| compound | case | method | remark | result |
|---|---|---|---|---|
| O adatom on the clean buckled-dimer Ge(100)-p(2×2) surface | coverage 0.78 per nm² | RPBE-D3//r2SCAN+rVV10 | the same calculation in r2SCAN+rVV10 missed its lab check; a bond of the surface opens | E_slab+ads − E_slab − E_ads,free -5.13 eV; adsorption energy referenced to half a gas-phase O2 molecule -2.23 eV |
| HCOOH on fluorinated monoclinic HfO2(001) with F_br at 7.6 nm⁻² | coverage 0.95 per nm², intact | rev-vdW-DF2//r2SCAN+rVV10 | not checked against measurements; one of several forms of this termination; the surface is metastable, as it has a lower form | E_slab+ads − E_slab − E_ads,free -1.37 eV |
| RuCl2(CO)3 on the Al-terminated (100) surface of RuAl | - | optB88-vdW//rev-vdW-DF2 | the same calculation in rev-vdW-DF2 missed its lab check; some starts fell apart, so it may be short-lived | chemisorption or physisorption energy (negative if bound) -4.62 eV; ΔEf (vs. Ru(s), CH4(g), H2O(g), HCl(g), H2(g)) 0.99 eV |
| ZnMe2 adsorbed on amorphous SiO2 with 4.1 OH per nm² | coverage 0.69 per nm², intact | RPBE-D3//r2SCAN+rVV10 | the same calculation in r2SCAN+rVV10 missed its lab check; one small patch, and a learned potential made the glass; the surface is metastable, as it has a lower form | E_slab+ads − E_slab − E_ads,free -0.64 eV |